With HSE06+SOC, we obtain for hole-type charge carriers in potassium sodium aluminum fluoride K2NaAlF6 (Fm-3m, No. 225) (remark: The holes are so heavy that they may hop rather than move in bands, which the calculation assumes) an absolute Seebeck coefficient S(T = 900 K) at doping level N = 1e+18 cm⁻³ of 900 μV K⁻¹, an absolute Seebeck coefficient S(T = 900 K) at doping level N = 1e+19 cm⁻³ of 702 μV K⁻¹, an absolute Seebeck coefficient S(T = 900 K) at doping level N = 1e+20 cm⁻³ of 503 μV K⁻¹ and an absolute Seebeck coefficient S(T = 900 K) at doping level N = 1e+21 cm⁻³ of 304 μV K⁻¹.

With HSE06+SOC, we obtain for electron carriers in rubidium aluminum fluoride RbAlF4 (P4/mmm, No. 123) an absolute Seebeck coefficient S(T = 900 K) at doping level N = 1e+18 cm⁻³ of -547 μV K⁻¹, an absolute Seebeck coefficient S(T = 900 K) at doping level N = 1e+19 cm⁻³ of -350 μV K⁻¹ and an absolute Seebeck coefficient S(T = 900 K) at doping level N = 1e+20 cm⁻³ of -166 μV K⁻¹.

With r2SCAN+SOC, we obtain for holes in SmTiO3Cl (C2/m) an absolute Seebeck coefficient S(T = 900 K) at doping level N = 1e+18 cm⁻³ of 865 μV K⁻¹, an absolute Seebeck coefficient S(T = 900 K) at doping level N = 1e+19 cm⁻³ of 666 μV K⁻¹, an absolute Seebeck coefficient S(T = 900 K) at doping level N = 1e+20 cm⁻³ of 468 μV K⁻¹ and an absolute Seebeck coefficient S(T = 900 K) at doping level N = 1e+21 cm⁻³ of 269 μV K⁻¹.

Calculations on electron carriers in magnesium vanadium oxide Mg3V2O8 (R-3m, No. 166) with r2SCAN+SOC (remark: The electrons are so heavy that they may hop rather than move in bands, which the calculation assumes) yield an absolute Seebeck coefficient S(T = 900 K) at doping level N = 1e+18 cm⁻³ of -899 μV K⁻¹, an absolute Seebeck coefficient S(T = 900 K) at doping level N = 1e+19 cm⁻³ of -701 μV K⁻¹, an absolute Seebeck coefficient S(T = 900 K) at doping level N = 1e+20 cm⁻³ of -502 μV K⁻¹ and an absolute Seebeck coefficient S(T = 900 K) at doping level N = 1e+21 cm⁻³ of -303 μV K⁻¹.

With r2SCAN+SOC, we obtain for electron carriers in calcium tin sulfide Ca5SnS6 (C2/m, No. 12) an absolute Seebeck coefficient S(T = 900 K) at doping level N = 1e+18 cm⁻³ of -651 μV K⁻¹, an absolute Seebeck coefficient S(T = 900 K) at doping level N = 1e+19 cm⁻³ of -453 μV K⁻¹, an absolute Seebeck coefficient S(T = 900 K) at doping level N = 1e+20 cm⁻³ of -259 μV K⁻¹ and an absolute Seebeck coefficient S(T = 900 K) at doping level N = 1e+21 cm⁻³ of -89 μV K⁻¹.

Calculations on hole-type charge carriers in Cu3PSe4 (I-42m, No. 121) with r2SCAN+SOC (remark: The undoped crystal's own electrons and holes change the coefficient by 10 μV/K or more up to 10¹⁸ per cm³ at 300 K, up to 10¹⁹ at 600 K and up to 10²⁰ at 900 K, and the second set's often at heavier doping and lower temperature too. Those values, of which some even have their sign reversed, hang on the gap, and on giving electrons and holes the same relaxation time. r2SCAN usually makes a gap too narrow. HSE06 gives these bands a gap of 0.89 eV) yield an absolute Seebeck coefficient S(T = 900 K) at doping level N = 1e+18 cm⁻³ of 2 μV K⁻¹, an absolute Seebeck coefficient S(T = 900 K) at doping level N = 1e+19 cm⁻³ of 41 μV K⁻¹, an absolute Seebeck coefficient S(T = 900 K) at doping level N = 1e+20 cm⁻³ of 251 μV K⁻¹ and an absolute Seebeck coefficient S(T = 900 K) at doping level N = 1e+21 cm⁻³ of 168 μV K⁻¹.

With r2SCAN+SOC, we obtain for electron carriers in Nb(S2)(P2S6) (Cmce, No. 64) an absolute Seebeck coefficient S(T = 900 K) at doping level N = 1e+18 cm⁻³ of -723 μV K⁻¹, an absolute Seebeck coefficient S(T = 900 K) at doping level N = 1e+19 cm⁻³ of -525 μV K⁻¹, an absolute Seebeck coefficient S(T = 900 K) at doping level N = 1e+20 cm⁻³ of -327 μV K⁻¹ and an absolute Seebeck coefficient S(T = 900 K) at doping level N = 1e+21 cm⁻³ of -135 μV K⁻¹.

Calculations on hole-type charge carriers in SrScSi4N7 (P63mc, No. 186) with HSE06+SOC yield an absolute Seebeck coefficient S(T = 900 K) at doping level N = 1e+18 cm⁻³ of 779 μV K⁻¹, an absolute Seebeck coefficient S(T = 900 K) at doping level N = 1e+19 cm⁻³ of 581 μV K⁻¹, an absolute Seebeck coefficient S(T = 900 K) at doping level N = 1e+20 cm⁻³ of 382 μV K⁻¹ and an absolute Seebeck coefficient S(T = 900 K) at doping level N = 1e+21 cm⁻³ of 183 μV K⁻¹.

Calculations on hole-type charge carriers in ordered K1.5Na0.5SO4 (P-3m1, No. 164) with r2SCAN+SOC (remark: The holes are so heavy that they may hop rather than move in bands, which the calculation assumes) yield an absolute Seebeck coefficient S(T = 900 K) at doping level N = 1e+18 cm⁻³ of 889 μV K⁻¹, an absolute Seebeck coefficient S(T = 900 K) at doping level N = 1e+19 cm⁻³ of 691 μV K⁻¹, an absolute Seebeck coefficient S(T = 900 K) at doping level N = 1e+20 cm⁻³ of 492 μV K⁻¹ and an absolute Seebeck coefficient S(T = 900 K) at doping level N = 1e+21 cm⁻³ of 294 μV K⁻¹.

With r2SCAN+SOC, we obtain for electron carriers in MgSi2B12 (Pnma, No. 62) an absolute Seebeck coefficient S(T = 900 K) at doping level N = 1e+18 cm⁻³ of -671 μV K⁻¹, an absolute Seebeck coefficient S(T = 900 K) at doping level N = 1e+19 cm⁻³ of -473 μV K⁻¹, an absolute Seebeck coefficient S(T = 900 K) at doping level N = 1e+20 cm⁻³ of -279 μV K⁻¹ and an absolute Seebeck coefficient S(T = 900 K) at doping level N = 1e+21 cm⁻³ of -118 μV K⁻¹.

With r2SCAN+SOC, we obtain for hole-type charge carriers in magnesium zirconium nitride MgZrN2 (R-3m, No. 166) an absolute Seebeck coefficient S(T = 900 K) at doping level N = 1e+18 cm⁻³ of 768 μV K⁻¹, an absolute Seebeck coefficient S(T = 900 K) at doping level N = 1e+19 cm⁻³ of 574 μV K⁻¹, an absolute Seebeck coefficient S(T = 900 K) at doping level N = 1e+20 cm⁻³ of 376 μV K⁻¹ and an absolute Seebeck coefficient S(T = 900 K) at doping level N = 1e+21 cm⁻³ of 188 μV K⁻¹.

Calculations on electron carriers in intermetallic SrCaSn (Pnma, No. 62) with r2SCAN+SOC (remark: The undoped crystal's own electrons and holes change the coefficient by 10 μV/K or more up to 10¹⁸ per cm³ at 600 K and up to 10¹⁹ at 900 K, and the second set's often at heavier doping and lower temperature too. Those values hang on the gap, and on giving electrons and holes the same relaxation time. r2SCAN usually makes a gap too narrow. HSE06 gives these bands a gap of 0.64 eV) yield an absolute Seebeck coefficient S(T = 900 K) at doping level N = 1e+18 cm⁻³ of -276 μV K⁻¹, an absolute Seebeck coefficient S(T = 900 K) at doping level N = 1e+19 cm⁻³ of -364 μV K⁻¹, an absolute Seebeck coefficient S(T = 900 K) at doping level N = 1e+20 cm⁻³ of -229 μV K⁻¹ and an absolute Seebeck coefficient S(T = 900 K) at doping level N = 1e+21 cm⁻³ of -112 μV K⁻¹.

With r2SCAN+SOC, we obtain for hole-type charge carriers in intermetallic ThGa2 (P6/mmm, No. 191) (remark: The undoped crystal's own electrons and holes change the coefficient by 10 μV/K or more up to 10²¹ per cm³ at 300 K, up to 10²¹ at 600 K and up to 10²¹ at 900 K, and the second set's often at heavier doping and lower temperature too. Those values, of which some even have their sign reversed, hang on the overlap, and on giving electrons and holes the same relaxation time. r2SCAN can close a real gap) an absolute Seebeck coefficient S(T = 900 K) at doping level N = 1e+18 cm⁻³ of -57 μV K⁻¹, an absolute Seebeck coefficient S(T = 900 K) at doping level N = 1e+19 cm⁻³ of -56 μV K⁻¹, an absolute Seebeck coefficient S(T = 900 K) at doping level N = 1e+20 cm⁻³ of -53 μV K⁻¹ and an absolute Seebeck coefficient S(T = 900 K) at doping level N = 1e+21 cm⁻³ of 4 μV K⁻¹.

Calculations on hole-type charge carriers in ordered GeTe0.875Se0.125 (R3m, No. 160) with r2SCAN+SOC (remark: The undoped crystal's own electrons and holes change the coefficient by 10 μV/K or more up to 10¹⁸ per cm³ at 600 K and up to 10¹⁹ at 900 K, and the second set's often at heavier doping and lower temperature too. Those values hang on the gap, and on giving electrons and holes the same relaxation time. r2SCAN usually makes a gap too narrow. HSE06 gives these bands a gap of 0.52 eV) yield an absolute Seebeck coefficient S(T = 900 K) at doping level N = 1e+18 cm⁻³ of 125 μV K⁻¹, an absolute Seebeck coefficient S(T = 900 K) at doping level N = 1e+19 cm⁻³ of 273 μV K⁻¹, an absolute Seebeck coefficient S(T = 900 K) at doping level N = 1e+20 cm⁻³ of 247 μV K⁻¹ and an absolute Seebeck coefficient S(T = 900 K) at doping level N = 1e+21 cm⁻³ of 82 μV K⁻¹.

With r2SCAN+SOC, we obtain for hole-type charge carriers in La2Si2O7 (P1, No. 1) (remark: The holes are so heavy that they may hop rather than move in bands, which the calculation assumes) an absolute Seebeck coefficient S(T = 900 K) at doping level N = 1e+18 cm⁻³ of 806 μV K⁻¹, an absolute Seebeck coefficient S(T = 900 K) at doping level N = 1e+19 cm⁻³ of 607 μV K⁻¹, an absolute Seebeck coefficient S(T = 900 K) at doping level N = 1e+20 cm⁻³ of 409 μV K⁻¹ and an absolute Seebeck coefficient S(T = 900 K) at doping level N = 1e+21 cm⁻³ of 211 μV K⁻¹.

With HSE06+SOC, we obtain for electron carriers in vanadium nitride VN (I41md, No. 109) an absolute Seebeck coefficient S(T = 900 K) at doping level N = 1e+18 cm⁻³ of 104 μV K⁻¹, an absolute Seebeck coefficient S(T = 900 K) at doping level N = 1e+19 cm⁻³ of 27 μV K⁻¹, an absolute Seebeck coefficient S(T = 900 K) at doping level N = 1e+20 cm⁻³ of -313 μV K⁻¹ and an absolute Seebeck coefficient S(T = 900 K) at doping level N = 1e+21 cm⁻³ of -200 μV K⁻¹.

With r2SCAN+SOC, we obtain for electron carriers in intermetallic Li3SmBi2 (P-3m1, No. 164) (remark: The undoped crystal's own electrons and holes change the coefficient by 10 μV/K or more up to 10²¹ per cm³ at 300 K, up to 10²¹ at 600 K and up to 10²¹ at 900 K, and the second set's often at heavier doping and lower temperature too. Those values hang on the overlap, and on giving electrons and holes the same relaxation time. r2SCAN can close a real gap. In the DFT code and without spin-orbit coupling, HSE06 gives these bands no gap) an absolute Seebeck coefficient S(T = 900 K) at doping level N = 1e+18 cm⁻³ of -23 μV K⁻¹, an absolute Seebeck coefficient S(T = 900 K) at doping level N = 1e+19 cm⁻³ of -25 μV K⁻¹, an absolute Seebeck coefficient S(T = 900 K) at doping level N = 1e+20 cm⁻³ of -35 μV K⁻¹ and an absolute Seebeck coefficient S(T = 900 K) at doping level N = 1e+21 cm⁻³ of -74 μV K⁻¹.

With r2SCAN+SOC, we obtain for hole-type charge carriers in barium platinum fluoride BaPtF6 (R-3m, No. 166) (remark: The holes are so heavy that they may hop rather than move in bands, which the calculation assumes) an absolute Seebeck coefficient S(T = 900 K) at doping level N = 1e+18 cm⁻³ of 838 μV K⁻¹, an absolute Seebeck coefficient S(T = 900 K) at doping level N = 1e+19 cm⁻³ of 640 μV K⁻¹, an absolute Seebeck coefficient S(T = 900 K) at doping level N = 1e+20 cm⁻³ of 441 μV K⁻¹ and an absolute Seebeck coefficient S(T = 900 K) at doping level N = 1e+21 cm⁻³ of 238 μV K⁻¹.

Calculations on hole-type charge carriers in nickel phosphide NiP (Pbca, No. 61) with r2SCAN+SOC (remark: The undoped crystal's own electrons and holes change the coefficient by 10 μV/K or more up to 10²¹ per cm³ at 300 K, up to 10²¹ at 600 K and up to 10²¹ at 900 K, and the second set's often at heavier doping and lower temperature too. Those values, of which some even have their sign reversed, hang on the overlap, and on giving electrons and holes the same relaxation time. r2SCAN can close a real gap. HSE06 gives these bands no gap) yield an absolute Seebeck coefficient S(T = 900 K) at doping level N = 1e+18 cm⁻³ of -12 μV K⁻¹, an absolute Seebeck coefficient S(T = 900 K) at doping level N = 1e+19 cm⁻³ of -12 μV K⁻¹, an absolute Seebeck coefficient S(T = 900 K) at doping level N = 1e+20 cm⁻³ of -11 μV K⁻¹ and an absolute Seebeck coefficient S(T = 900 K) at doping level N = 1e+21 cm⁻³ of -5 μV K⁻¹.

Calculations on hole-type charge carriers in chalcopyrite CuAlS2 with HSE06+SOC yield an absolute Seebeck coefficient S(T = 900 K) at doping level N = 1e+18 cm⁻³ of 789 μV K⁻¹, an absolute Seebeck coefficient S(T = 900 K) at doping level N = 1e+19 cm⁻³ of 590 μV K⁻¹, an absolute Seebeck coefficient S(T = 900 K) at doping level N = 1e+20 cm⁻³ of 395 μV K⁻¹ and an absolute Seebeck coefficient S(T = 900 K) at doping level N = 1e+21 cm⁻³ of 215 μV K⁻¹.

Calculations on electron carriers in tin oxide SnO (Pmn21, No. 31) with r2SCAN+SOC yield an absolute Seebeck coefficient S(T = 900 K) at doping level N = 1e+18 cm⁻³ of -586 μV K⁻¹, an absolute Seebeck coefficient S(T = 900 K) at doping level N = 1e+19 cm⁻³ of -391 μV K⁻¹, an absolute Seebeck coefficient S(T = 900 K) at doping level N = 1e+20 cm⁻³ of -219 μV K⁻¹ and an absolute Seebeck coefficient S(T = 900 K) at doping level N = 1e+21 cm⁻³ of -108 μV K⁻¹.

With HSE06+SOC, we obtain for electron carriers in orthorhombic perovskite BaTiO3 an absolute Seebeck coefficient S(T = 900 K) at doping level N = 1e+18 cm⁻³ of -752 μV K⁻¹, an absolute Seebeck coefficient S(T = 900 K) at doping level N = 1e+19 cm⁻³ of -555 μV K⁻¹, an absolute Seebeck coefficient S(T = 900 K) at doping level N = 1e+20 cm⁻³ of -363 μV K⁻¹ and an absolute Seebeck coefficient S(T = 900 K) at doping level N = 1e+21 cm⁻³ of -196 μV K⁻¹.

With r2SCAN+SOC, we obtain for electron carriers in D024 HfPd3 (P63/mmc, No. 194) (remark: The undoped crystal's own electrons and holes change the coefficient by 10 μV/K or more up to 10²¹ per cm³ at 300 K, up to 10²¹ at 600 K and up to 10²¹ at 900 K, and the second set's often at heavier doping and lower temperature too. Those values, of which some even have their sign reversed, hang on the overlap, and on giving electrons and holes the same relaxation time. HSE06 gives these bands no gap) an absolute Seebeck coefficient S(T = 900 K) at doping level N = 1e+18 cm⁻³ of 7 μV K⁻¹, an absolute Seebeck coefficient S(T = 900 K) at doping level N = 1e+19 cm⁻³ of 7 μV K⁻¹, an absolute Seebeck coefficient S(T = 900 K) at doping level N = 1e+20 cm⁻³ of 7 μV K⁻¹ and an absolute Seebeck coefficient S(T = 900 K) at doping level N = 1e+21 cm⁻³ of 8 μV K⁻¹.

With HSE06+SOC, we obtain for electron carriers in molybdenum sulfide MoS2 (P-6m2, No. 187) an absolute Seebeck coefficient S(T = 900 K) at doping level N = 1e+18 cm⁻³ of -734 μV K⁻¹, an absolute Seebeck coefficient S(T = 900 K) at doping level N = 1e+19 cm⁻³ of -536 μV K⁻¹, an absolute Seebeck coefficient S(T = 900 K) at doping level N = 1e+20 cm⁻³ of -340 μV K⁻¹ and an absolute Seebeck coefficient S(T = 900 K) at doping level N = 1e+21 cm⁻³ of -162 μV K⁻¹.

With HSE06+SOC, we obtain for electron carriers in palmierite-type Sr3(PO4)2 an absolute Seebeck coefficient S(T = 900 K) at doping level N = 1e+18 cm⁻³ of -586 μV K⁻¹, an absolute Seebeck coefficient S(T = 900 K) at doping level N = 1e+19 cm⁻³ of -391 μV K⁻¹, an absolute Seebeck coefficient S(T = 900 K) at doping level N = 1e+20 cm⁻³ of -221 μV K⁻¹ and an absolute Seebeck coefficient S(T = 900 K) at doping level N = 1e+21 cm⁻³ of -119 μV K⁻¹.

With r2SCAN+SOC, we obtain for hole-type charge carriers in strontium platinum oxide Sr4PtO6 (R-3c, No. 167) (remark: The holes are so heavy that they may hop rather than move in bands, which the calculation assumes) an absolute Seebeck coefficient S(T = 900 K) at doping level N = 1e+18 cm⁻³ of 811 μV K⁻¹, an absolute Seebeck coefficient S(T = 900 K) at doping level N = 1e+19 cm⁻³ of 613 μV K⁻¹, an absolute Seebeck coefficient S(T = 900 K) at doping level N = 1e+20 cm⁻³ of 414 μV K⁻¹ and an absolute Seebeck coefficient S(T = 900 K) at doping level N = 1e+21 cm⁻³ of 212 μV K⁻¹.

With r2SCAN+SOC, we obtain for electrons in LiBr·H2O (Cmcm) an absolute Seebeck coefficient S(T = 900 K) at doping level N = 1e+18 cm⁻³ of -519 μV K⁻¹, an absolute Seebeck coefficient S(T = 900 K) at doping level N = 1e+19 cm⁻³ of -323 μV K⁻¹ and an absolute Seebeck coefficient S(T = 900 K) at doping level N = 1e+20 cm⁻³ of -144 μV K⁻¹.

With r2SCAN+SOC, we obtain for electrons in HgBeS2 (Pna21) an absolute Seebeck coefficient S(T = 900 K) at doping level N = 1e+18 cm⁻³ of -474 μV K⁻¹, an absolute Seebeck coefficient S(T = 900 K) at doping level N = 1e+19 cm⁻³ of -280 μV K⁻¹ and an absolute Seebeck coefficient S(T = 900 K) at doping level N = 1e+20 cm⁻³ of -118 μV K⁻¹.

With r2SCAN+SOC, we obtain for holes in SrTiN2 (P4/nmm) (remark: The undoped crystal's own electrons and holes change the coefficient by 10 μV/K or more up to 10¹⁸ per cm³ at 900 K, and the second set's often at heavier doping and lower temperature too. Those values hang on the gap, and on giving electrons and holes the same relaxation time. r2SCAN usually makes a gap too narrow. HSE06 gives these bands a gap of 1.94 eV) an absolute Seebeck coefficient S(T = 900 K) at doping level N = 1e+18 cm⁻³ of 726 μV K⁻¹, an absolute Seebeck coefficient S(T = 900 K) at doping level N = 1e+19 cm⁻³ of 572 μV K⁻¹, an absolute Seebeck coefficient S(T = 900 K) at doping level N = 1e+20 cm⁻³ of 376 μV K⁻¹ and an absolute Seebeck coefficient S(T = 900 K) at doping level N = 1e+21 cm⁻³ of 187 μV K⁻¹.

With r2SCAN+SOC, we obtain for electron carriers in GeAsSe (C2/m, No. 12) (remark: The undoped crystal's own electrons and holes change the coefficient by 10 μV/K or more up to 10¹⁸ per cm³ at 600 K and up to 10¹⁹ at 900 K, and the second set's often at heavier doping and lower temperature too. Those values hang on the gap, and on giving electrons and holes the same relaxation time. r2SCAN usually makes a gap too narrow. HSE06 gives these bands a gap of 1.06 eV) an absolute Seebeck coefficient S(T = 900 K) at doping level N = 1e+18 cm⁻³ of -157 μV K⁻¹, an absolute Seebeck coefficient S(T = 900 K) at doping level N = 1e+19 cm⁻³ of -399 μV K⁻¹, an absolute Seebeck coefficient S(T = 900 K) at doping level N = 1e+20 cm⁻³ of -294 μV K⁻¹ and an absolute Seebeck coefficient S(T = 900 K) at doping level N = 1e+21 cm⁻³ of -111 μV K⁻¹.

With HSE06+SOC, we obtain for hole-type charge carriers in ordered Cd0.5Zn0.5Te (I-42d, No. 122) an absolute Seebeck coefficient S(T = 900 K) at doping level N = 1e+18 cm⁻³ of 611 μV K⁻¹, an absolute Seebeck coefficient S(T = 900 K) at doping level N = 1e+19 cm⁻³ of 414 μV K⁻¹, an absolute Seebeck coefficient S(T = 900 K) at doping level N = 1e+20 cm⁻³ of 224 μV K⁻¹ and an absolute Seebeck coefficient S(T = 900 K) at doping level N = 1e+21 cm⁻³ of 85 μV K⁻¹.

With HSE06+SOC, we obtain for electrons in LiSrBS3 (Pnma) an absolute Seebeck coefficient S(T = 900 K) at doping level N = 1e+18 cm⁻³ of -680 μV K⁻¹, an absolute Seebeck coefficient S(T = 900 K) at doping level N = 1e+19 cm⁻³ of -483 μV K⁻¹, an absolute Seebeck coefficient S(T = 900 K) at doping level N = 1e+20 cm⁻³ of -289 μV K⁻¹ and an absolute Seebeck coefficient S(T = 900 K) at doping level N = 1e+21 cm⁻³ of -122 μV K⁻¹.